First-principles data

| compound | space group | system | functional | result |
|---|---|---|---|---|
| ruthenium | P63/mmc | substitutional Cu-S pair (both on Ru sites), 96-site supercell, 3.42 Å apart, on lattice sites 3.79 Å apart, sharing 4 host neighbours | r2SCAN meta-GGA | relaxation volume difference ΔΩ_rel (pair minus sum of isolated defects) 0.1 Å^3; maximum displacement d_max of the host atoms 0.07 Å; Bader charge on Cu 0.06 e; minimum Cu-Ru distance 2.64 Å; Cu off-site displacement 0.01 Å; Bader charge on S -0.54 e |
| nickel monosilicide | Pnma | Pt-C complex (substitutional Pt and off-center substitutional C on two Ni sites), MnP type structure, 96-site supercell, 3.47 Å apart, on lattice sites 3.34 Å apart, sharing 1 host neighbour, C beside 4 Si and 1 Ni | r2SCAN meta-GGA | relaxation volume difference ΔΩ_rel (pair minus sum of isolated defects) 0.0 Å^3; maximum displacement d_max of the host atoms 0.62 Å; Bader charge on Pt -1.65 e; minimum Pt-Si distance 2.37 Å; Pt off-site displacement 0.03 Å; Bader charge on C -2.55 e |